DFT results

According to r2SCAN, MgAl in P4/mmm has a shortest Al–Al distance of 2.98 Å and a shortest Mg–Mg distance of 2.98 Å. According to r2SCAN+rVV10, Cs2LiGaBi2 in Ibam has a closest Ga–Bi contact distance of 2.83 Å, a closest Li–Bi contact distance of 3.03 Å and a closest Cs–Bi contact distance of 3.77 Å. According to r2SCAN, Pd8As2Te in C2/m, monoclinic has a closest Pd–As contact distance of 2.44 Å and a closest Pd–Te contact distance of 2.73 Å. At the r2SCAN level, SrCuRuO5 in C2/c, monoclinic shows a closest Cu–O contact distance of 1.85 Å, a closest Ru–O contact distance of 1.90 Å and a closest Sr–O contact distance of 2.50 Å. According to r2SCAN, TaNb2B6 in P6/mmm has a shortest B–B distance of 1.78 Å, a closest Nb–B contact distance of 2.44 Å and a closest Ta–B contact distance of 2.44 Å. At the r2SCAN+U level, CaCoSi4O10 in Ccce shows a closest Si–O contact distance of 1.59 Å, a closest Co–O contact distance of 1.98 Å and a closest Ca–O contact distance of 2.35 Å. According to r2SCAN+rVV10, RbCmS4 in P4/nbm has a shortest S–S distance of 2.10 Å, a Cm–S nearest-neighbor distance of 2.89 Å and a closest Rb–S contact distance of 3.41 Å. At the r2SCAN level, BaIr2Sn4 in Pnma shows a closest Ir–Sn contact distance of 2.73 Å and a closest Ba–Sn contact distance of 3.25 Å.